DFT results

marrite (PbAgAsS3), nitrogen atom occupying a sulfur lattice site, crystallographic site 4e at (0.38, 0.72, 0.64), synthesis conditions most favoring the defect | r²SCAN with HSE06 band edges | formation energy with Fermi level in mid gap: 2.72 eV
CdInPSe in R3m, P vacancy | r²SCAN+rVV10 with HSE06 band edges (remark: further charges may be stable) | transition level above valence band (+3/+1): 0.32 eV | transition level below conduction band (+3/+1): 1.04 eV | transition level above valence band (+1/-1): 0.92 eV | transition level below conduction band (+1/-1): 0.45 eV
CrB-type tungsten monoboride, dilute carbon atom occupying a boron lattice site | DFT-r2SCAN | heat of solution at saturation: 2.67 eV | change of volume: -0.9 Å³ per solute atom
Al2Fe3Mn in Cmmm, no. 65, (0 0 1)-oriented surface, MnAl2-terminated, with 3 Fe beneath | DFT-r2SCAN | work function: 4.61 eV
CoMgBO4 in Pnma, no. 62, cobalt-on-magnesium antisite | r²SCAN with HSE06 band edges | unpaired electrons (charge +1): 0.00 | unpaired electrons (charge 0): 3
Ge7Si25 in P1, no. 1, (-2 1 2)-oriented surface, Ge5Si11-terminated, with Ge2Si14 beneath | DFT-r2SCAN | work function: 4.93 eV
W2La2O9 in P-1, no. 2, vanadium atom occupying a tungsten lattice site, Wyck. 2i, x/a = 0.34, y/b = 0.35, z/c = 0.8 | r²SCAN with HSE06 band edges | transition level above valence band (+1/-1): 1.50 eV | transition level below conduction band (+1/-1): 2.99 eV | transition level above valence band (-1/-2): 3.60 eV | transition level below conduction band (-1/-2): 0.89 eV
Zn2CuCa2P3 in P6_3/mmc, no. 194, magnesium atom occupying a copper lattice site, optimal growth conditions for forming the defect | r²SCAN with HSE06 band edges | formation energy with Fermi level at valence band top (charge +1): 1.18 eV | formation energy with Fermi level at valence band top (charge 0): 2.04 eV
Si (silicon), diffusion of interstitial antimony, charge state +1 | DFT-HSE06 (remark: In r2SCAN a form with the displaced host atom further from the guest, or the host further rearranged, lies up to 0.3 eV below the lowest compact form) | migration barrier (in all three dimensions): 0.92 eV
Li2HfF6 in P-31m, O on F's site | r²SCAN with HSE06 band edges | unpaired electrons (charge +2): 1 | unpaired electrons (charge +1): 2 | unpaired electrons (charge 0): 1 | unpaired electrons (charge -1): 0.00
Zn7CaO8 in P3m1, no. 156, (10-10)-oriented surface, Zn2O-terminated, with O beneath, from the bulk band edges | DFT-HSE06 | ionization potential: 7.34 eV
OsLa2NaO6 in P2_1/c, no. 14, (1 1 -3)-oriented surface, O-terminated, with 2 O beneath, from the bulk band edges | DFT-HSE06 | ionization potential: 5.55 eV